* alpha-quartz O$_{2}$Si in P3$_{2}$21, no. 154, (C$_{Si}$–O$_{i}$) defect complex, in its lowest form at each charge: DD-r²SCAN (remark: not checked against measurements) relaxation volume (charge 0) -7.1 Å³, slope of the formation energy with tensile biaxial strain in the (001) plane (charge 0) 48 meV/%, slope of the formation energy with tensile strain under uniaxial stress along [100] (charge 0, minimum over orientations) -23 meV/%, slope of the formation energy with tensile strain under uniaxial stress along [100] (charge 0, maximum over orientations) 58 meV/%
* Cr(CO)$_{6}$ on β-Si$_{3}$N$_{4}$(0001) with surface coverages of 6.0 NH$_{2}$/nm² and 6.0 NH/nm², coverage 0.67 per nm², intact: r²SCAN+rVV10 (remark: not checked against measurements) adsorption energy (negative if bound) -0.43 eV
* decomposition of surface-bound CF$_{2}$ to surface-bound CF and fluorine adatom on Cu(111): optB88-vdW//rev-vdW-DF2 (remark: the same calculation in rev-vdW-DF2 missed its lab check) activation barrier from the adsorbed reactant 0.67 eV
* amorphous In-Ga-Zn oxide (In:Ga:Zn = 2:1:1), O atom (bonded to 3 In at 2.13 to 2.28 Å), defect-free, quenched sample 7: r²SCAN with semicore states (remark: such values missed their lab check; a learned potential made the glass) quadrupole coupling C_Q of ¹⁷O 4.71 MHz